Computed values

HSE06 gives Pt4Sn3GeSe4 (P1) a mean distance from Ge to its 4 nearest neighbours of 2.524 Å.
r2SCAN gives Sc4Si3GeO14 (P1) a mean distance from Ge to its 4 nearest neighbours of 1.736 Å.
PBEsol gives NaSiGe5 (Cmc2_1) a mean distance from Ge to its 4 nearest neighbours of 2.482 Å.
r2SCAN predicts that Cu4Hg2SnGeS8 (Amm2) has a mean distance from Ge to its 4 nearest neighbours of 2.271 Å.
r2SCAN gives MgZnGeO4 (Cm) a mean distance from Ge to its 4 nearest neighbours of 1.784 Å.
r2SCAN predicts that Zn2SnGeN4 (Pc) has a mean distance from Ge to its 4 nearest neighbours of 1.869 Å and a mean distance from Sn to its 4 nearest neighbours of 2.063 Å.
r2SCAN gives Ca4Co4SiGeN2 (C2/m) a mean distance from Ge to its 4 nearest neighbours of 2.318 Å and a mean distance from Si to its 4 nearest neighbours of 2.253 Å.
r2SCAN gives Ag2GeS3 (P2_1/c) a mean distance from Ge to its 4 nearest neighbours of 2.233 Å.